Calculated properties

| Crystal | Space group | System | Functional | Ionization potential [eV] |
|---|---|---|---|---|
| SnSSe | - | neutral S-on-Se antisite defect in a sheet, calculated in a cell of 24 atoms | HISS | 7.34 |
| CdHg4Se4Te | I-4m2 | (100) surface, 8.8 Å film | SCAN+rVV10 | 5.34 |
| BaSe2S (100) surface | P-42_1m | 3.5 Å slab | hybrid DFT (HSE06) | 4.76 |
| ZrO2 | - | (001) film, about 8 Å thick, with Se for the outermost O | SCAN | 6.16 |
| TlAuI6 (100) surface | C2/m | 7.2 Å slab | DFT-PBEsol | 5.65 |
| Hf2ZrS2Se4 | C2/m | two-dimensional (2D) nanosheet, N = 2 layers | r2SCAN+D3(BJ) | 6.07 |
| InAl3As3Sb (11-20) surface | P3m1 | 6.2 Å slab | GAM | 5.03 |
| Ca2MgS3 (10-10) surface | P-3m1 | 10.1 Å slab | MS0 | 5.26 |
| Ba2ThAg2Se5 | C2/m | (100) surface, 19.0 Å film | r2SCAN+D3(BJ) | 4.34 |
| hexagonal diamond Si (10-11) surface | - | 13.2 Å film with H-terminated surfaces | DFT-PBEsol | 4.49 |
| BaCoTaO5 (010) surface | C2/c | 9.5 Å slab | DFT (r2SCAN) | 5.42 |
| Cd2SSe | Pmmn | (100) surface, 3.9 Å film | DFT (LDA) | 5.54 |